At the DFT (r2SCAN) level, Y5Al3C4 (space group P4/mbm) shows an ω_p of 2.3 eV, a v_F,rms of 0.31 ×10⁶ m/s, an electron–phonon coupling-weighted log-average phonon energy ħω_log of 27 meV, a root-mean-square phonon energy ħω_2 weighted by electron–phonon coupling of 35 meV, a λ⟨ω²⟩ of 550 meV² and a λ-weighted median phonon energy of 26 meV.
At the r2SCAN with spin–orbit coupling level, conduction electrons in CuAsO3 (space group R-3) (remark: The undoped crystal's own electrons and holes change the coefficient by 10 μV/K or more up to 10²⁰ per cm³ at 300 K, up to 10²⁰ at 600 K and up to 10²⁰ at 900 K, and the second set's often at heavier doping and lower temperature too. Those values hang on the overlap, and on giving electrons and holes the same relaxation time. r2SCAN can close a real gap. HSE06 gives these bands a gap of 0.80 eV) shows an absolute Seebeck coefficient S(T = 300 K) at doping level N = 1e+18 cm⁻³ of -46 μV/K, an absolute Seebeck coefficient S(T = 300 K) at doping level N = 1e+19 cm⁻³ of -47 μV/K and an absolute Seebeck coefficient S(T = 300 K) at doping level N = 1e+20 cm⁻³ of -49 μV/K.
At the DFT (r2SCAN) level, ZnInGaO4 (space group R3m) shows a maximum longitudinal piezoelectric coefficient e_33* of 0.66 C/m², a maximum longitudinal piezoelectric coefficient d_33* of 4.3 pC/N, a max. shear d coefficient of 6.4 pC/N, a magnitude of d_h of 0.3 pC/N, a longitudinal g_max of 36.6 mV m/N and a square of the maximum thickness-mode electromechanical coupling factor of 1.4 %.
At the DFT (r2SCAN) level, LiSr4Si4N8F (space group P4nc) shows a phonon free energy at 50 K of 81 meV atom⁻¹, a phonon free energy at 100 K of 80 meV atom⁻¹, a phonon free energy at 200 K of 72 meV atom⁻¹, a phonon free energy at 298 K of 57 meV atom⁻¹, a phonon free energy at 600 K of -21 meV atom⁻¹ and a phonon free energy at 1000 K of -178 meV atom⁻¹.
According to r2SCAN with spin–orbit coupling, hole carriers in KY2CuS4 (space group Cmcm) (remark: The undoped crystal's own electrons and holes change the coefficient by 10 μV/K or more up to 10¹⁸ per cm³ at 900 K, and the second set's often at heavier doping and lower temperature too. Those values hang on the gap, and on giving electrons and holes the same relaxation time. r2SCAN usually makes a gap too narrow. HSE06 gives these bands a gap of 1.94 eV) has a maximum power factor divided by relaxation time at 300 K of 6.9 ×10¹⁰ W/(m K² s), a maximum power factor divided by relaxation time at 600 K of 18 ×10¹⁰ W/(m K² s) and a maximum power factor divided by relaxation time at 900 K of 31 ×10¹⁰ W/(m K² s).
At the HSE06 with spin–orbit coupling level, ZrSe5 (space group Cmcm) shows a ratio of c-axis electrical conductivity to relaxation time at 300 K without doping of 0.19 ×10¹⁸ per Ω m s, a ratio of c-axis electrical conductivity to relaxation time at 600 K without doping of 2.6 ×10¹⁸ per Ω m s and a ratio of c-axis electrical conductivity to relaxation time at 900 K without doping of 7.2 ×10¹⁸ per Ω m s.
According to DFT (r2SCAN), CaSi2O5 (space group P-1) has a centre of the most intense infrared absorption band of 875 cm⁻¹, an intensity of the strongest IR band of 1025 km/mol, a total infrared intensity of 6691 km/mol and a highest LO frequency of the IR-active modes of 1085 cm⁻¹.
At the HSE06 with spin–orbit coupling level, Mo2Te3Se (space group P3m1) shows an intrinsic thermopower at 600 K of -256 μV/K and an intrinsic thermopower at 900 K of -183 μV/K.
According to DFT (r2SCAN), ErCuS2 (space group Pnma) has a root-mean-square displacement of Er along one axis at 0 K of 0.035 angstrom, a root-mean-square displacement of Cu along one axis at 0 K of 0.055 angstrom and a root-mean-square displacement of S along one axis at 0 K of 0.050 angstrom.
At the DFT (r2SCAN) level, the Pt 4f core level of Pt2Te3 (space group R-3m) (reference: platinum, in space group 225) shows a Fermi-level-referenced binding energy (BE) of 72.15 eV, a core-level shift of 1.08 eV, an initial-state core-level shift of 0.43 eV and a final-state contribution to the core-level shift of 0.65 eV.
According to DFT (r2SCAN), W2Co21B6 (space group Fm-3m) has a mean force-constant self-term for W of 223 N/m, a mean force-constant self-term for Co of 209 N/m and a mean force-constant self-term for B of 187 N/m.
At the HSE06 with spin–orbit coupling level, conduction electrons in KAsO2 (space group Pbcm) shows an absolute Seebeck coefficient S(T = 600 K) at doping level N = 1e+18 cm⁻³ of -787 μV/K, an absolute Seebeck coefficient S(T = 600 K) at doping level N = 1e+19 cm⁻³ of -589 μV/K, an absolute Seebeck coefficient S(T = 600 K) at doping level N = 1e+20 cm⁻³ of -391 μV/K and an absolute Seebeck coefficient S(T = 600 K) at doping level N = 1e+21 cm⁻³ of -198 μV/K.
According to r2SCAN with spin–orbit coupling, Bi4SnS7 (space group P-3m1) (remark: The undoped crystal's own electrons and holes change the coefficient by 10 μV/K or more up to 10¹⁸ per cm³ at 300 K, up to 10²⁰ at 600 K and up to 10²⁰ at 900 K, and the second set's often at heavier doping and lower temperature too. Those values, of which some even have their sign reversed, hang on the gap, and on giving electrons and holes the same relaxation time. r2SCAN usually makes a gap too narrow. HSE06 gives these bands a gap of 0.50 eV) has an intrinsic thermopower at 300 K of -253 μV/K, an intrinsic thermopower at 600 K of -140 μV/K and an intrinsic thermopower at 900 K of -112 μV/K.
At the DFT (r2SCAN) level, IrO(PO4) (space group C2/c) shows a volume of 12.0 Å3/atom.
At the r2SCAN+rVV10 level, SrGe2F6 (space group C2/m) (remark: has imaginary modes) shows a frequency of the most unstable phonon mode of -22 cm⁻¹, a maximum phonon frequency of 590 cm⁻¹ and a highest long-wavelength LO phonon frequency ω_LO of 588 cm⁻¹.
According to DFT (r2SCAN), SrZnSbF (space group P4/nmm) has a mean force-constant self-term for Sr of 80 N/m, a mean force-constant self-term for Zn of 61 N/m, a mean force-constant self-term for Sb of 104 N/m and a mean force-constant self-term for F of 62 N/m.
At the DFT (r2SCAN) level, K2SbF5 (space group Cmcm) (remark: has imaginary modes; without LO-TO splitting) shows a maximum zone-center phonon frequency (no LO-TO splitting) of 552 cm⁻¹.
According to r2SCAN with spin–orbit coupling, ZnIn2Te2S2 (space group P1) has an undoped thermopower S at 900 K with relaxation time inversely proportional to the DOS of -730 μV/K.
At the HSE06 with spin–orbit coupling level, conduction electrons in Pt5GaP (space group P4/mmm) shows an absolute Seebeck coefficient S(T = 300 K) at doping level N = 1e+18 cm⁻³ of 1 μV/K, an absolute Seebeck coefficient S(T = 300 K) at doping level N = 1e+19 cm⁻³ of 1 μV/K, an absolute Seebeck coefficient S(T = 300 K) at doping level N = 1e+20 cm⁻³ of 1 μV/K and an absolute Seebeck coefficient S(T = 300 K) at doping level N = 1e+21 cm⁻³ of -4 μV/K.
According to DFT (r2SCAN), Cs4Pa3O10 (space group I4/mmm) (at 300 kelvin) has a frequency at which the normalised accumulated lattice thermal conductivity for 100 nm crystallites reaches 50% of 86 cm⁻¹ and a frequency at which the normalised accumulated lattice thermal conductivity for 100 nm crystallites reaches 90% of 286 cm⁻¹.
According to DFT (r2SCAN), Y3CuGeS7 (space group P63) has an elastic modulus c11 of 130 GPa, an elastic modulus c12 of 41.8 GPa, an elastic modulus c13 of 54.4 GPa, an elastic modulus c33 of 64.1 GPa and an elastic modulus c44 of 40.0 GPa.
At the HSE06 with spin–orbit coupling level, hole carriers in Sr6HfO8 (space group Fm-3m) shows an absolute Seebeck coefficient S(T = 600 K) at doping level N = 1e+18 cm⁻³ of 840 μV/K, an absolute Seebeck coefficient S(T = 600 K) at doping level N = 1e+19 cm⁻³ of 642 μV/K, an absolute Seebeck coefficient S(T = 600 K) at doping level N = 1e+20 cm⁻³ of 444 μV/K and an absolute Seebeck coefficient S(T = 600 K) at doping level N = 1e+21 cm⁻³ of 246 μV/K.
According to DFT (r2SCAN), Li2WO4-I (at 300 kelvin) has a frequency at which the normalised accumulated lattice thermal conductivity for 100 nm crystallites reaches 50% of 41 cm⁻¹ and a frequency at which the normalised accumulated lattice thermal conductivity for 100 nm crystallites reaches 90% of 186 cm⁻¹.
According to r2SCAN+rVV10, Cs2Ni3Se4 (space group Fmmm) has a volume of 26.0 Å3/atom.
At the DFT (r2SCAN) level, Tm2Pd2Pb (space group P4/mbm) shows a superconducting Tc at mu* = 0.10 in the absence of 4f moments of 0.38 K and a superconducting Tc at mu* = 0.16 in the absence of 4f moments of 0.00 K.
According to DFT (r2SCAN), ZnSnAsP (space group I2_12_12_1) has an rms displacement of As along the a axis at 298 K of 0.092 angstrom, a b-axis RMS displacement of As at 298 K of 0.094 angstrom, an As c-axis RMS displacement at 298 K of 0.092 angstrom, an rms displacement of P along the a axis at 298 K of 0.091 angstrom, a b-axis RMS displacement of P at 298 K of 0.091 angstrom and a P c-axis RMS displacement at 298 K of 0.093 angstrom.
According to r2SCAN+U and HSE06, SrV4O10 (space group Cm) (remark: signs depend on the cell's orientation) has a piezoelectric constant e11 of 1.94 C/m², a piezoelectric constant e12 of -0.69 C/m², a piezoelectric constant e13 of -0.10 C/m², a piezoelectric constant e15 of 0.35 C/m², a piezoelectric constant e24 of 0.05 C/m² and a piezoelectric constant e26 of -0.01 C/m².
According to HSE06 with spin–orbit coupling, electrons in Zn(NH3)CO3 (space group Pna21) has an absolute Seebeck coefficient S(T = 600 K) at doping level N = 1e+18 cm⁻³ of -522 μV/K, an absolute Seebeck coefficient S(T = 600 K) at doping level N = 1e+19 cm⁻³ of -326 μV/K and an absolute Seebeck coefficient S(T = 600 K) at doping level N = 1e+20 cm⁻³ of -145 μV/K.
At the r2SCAN+rVV10 level, PaOBr3 (space group C2/m) shows an average phonon frequency of the Pa atoms of 129 cm⁻¹, an average phonon frequency of the O atoms of 389 cm⁻¹ and an average phonon frequency of the Br atoms of 101 cm⁻¹.
At the r2SCAN+U level, triclinic NaTiSi2O6 shows an average phonon frequency of the Na atoms of 191 cm⁻¹, an average phonon frequency of the Ti atoms of 297 cm⁻¹, an average phonon frequency of the Si atoms of 589 cm⁻¹ and an average phonon frequency of the O atoms of 508 cm⁻¹.
According to r2SCAN with spin–orbit coupling, conduction electrons in Mo2Se3S (space group P3m1) (remark: The undoped crystal's own electrons and holes change the coefficient by 10 μV/K or more up to 10¹⁹ per cm³ at 900 K, and the second set's often at heavier doping and lower temperature too. Those values hang on the gap, and on giving electrons and holes the same relaxation time. r2SCAN usually makes a gap too narrow. HSE06 gives these bands a gap of 1.19 eV) has an absolute Seebeck coefficient S(T = 300 K) at doping level N = 1e+18 cm⁻³ of -558 μV/K, an absolute Seebeck coefficient S(T = 300 K) at doping level N = 1e+19 cm⁻³ of -361 μV/K, an absolute Seebeck coefficient S(T = 300 K) at doping level N = 1e+20 cm⁻³ of -176 μV/K and an absolute Seebeck coefficient S(T = 300 K) at doping level N = 1e+21 cm⁻³ of -71 μV/K.
At the DFT (r2SCAN) level, stannite-type Cu2ZnSnS4 shows a S c-axis RMS displacement at 298 K of 0.092 angstrom and a √⟨u_⊥c²⟩ of S at 298 K of 0.096 angstrom.